Computed values

optB88-vdW run on CdI2-type hafnium disulfide, 2D slab, 1 monolayer finished: cleavage energy Ecl = 0.39 J/m^2
r2SCAN+D3(BJ) run on α-As2Te3 (C2/m), sheet, 2 layers finished: cleavage energy Ecl = 0.44 J/m^2
PBE run on ordered TaSe0.5S1.5, 2D slab (remark: doubtful: it includes the strain energy of another functional's geometry) finished: formation energy from the elements = -1.00 eV/atom
PBE run on MoNbTe4 (P-6m2) finished: near-Fermi-level density of states (DOS, window half-width ≈ 0.4 eV) = 0.465 states/eV per atom
PBE run on lutetium nickel borocarbide (I4/mmm), (1 0 0) surface plane, 3.5-Å-thick slab finished: near-Fermi-level density of states (DOS, window half-width ≈ 0.2 eV) = 0.537 states/eV per atom
r2SCAN+rVV10 run on ordered Sn0.5Ge0.5Se0.5Te0.5 (Pm), 2D slab, 1 monolayer (remark: doubtful) finished: CBM depth below vacuum = 3.25 eV
PBE run on SnNi3 (Pmmn), (1 0 0) surface plane, 8.6-Å-thick slab finished: mean NN distance = 2.557 Å, geometric slab thickness excluding atomic radii = 6.748 Å, shortest interatomic contact = 2.524 Å
HSE06 run on PtMnS4 (P2/m), 2D slab, 1 monolayer finished: net magnetic moment μ = 0.50 μB/atom
revPBE run on HfMoN2 (P-6m2), neutral Hf-on-Mo antisite, 36-atom cell finished: near-Fermi-level density of states (DOS, window half-width ≈ 0.4 eV) = 0.471 states/eV per atom
MACE-MPA-0+D3(BJ) (machine-learned potential) run on ordered Al0.625Ga0.375Te0.5Se0.5, 2D slab (remark: doubtful: the cell and its end members may not have kept one structure) finished: ΔE_mix vs. isostructural 2D Ga2TeSe and 2D Al2TeSe = -22.82 meV atom⁻¹
LDA run on AlGaYN3 (Cm), Si replacing Ga, substitution level 1/6 finished: unit cell dimension a = 5.715 Å, b-axis length = 10.13 Å, cell parameter along the c axis = 5.084 Å, mean dopant–neighbour distance over the 4 closest atoms = 1.759 Å, relative change in volume per atom = -1.447 %
PET-MAD-S 1.6 (machine-learned potential) run on Al3InGa4As8 (P3m1) finished: single-crystal elastic constant C44 = 30.64 GPa, highest zone-center phonon frequency of the computed cell = 355.4 cm-1, mixing enthalpy with respect to P3m1 InGaAs2 and P3m1 AlGaAs2 = 1.152 meV atom⁻¹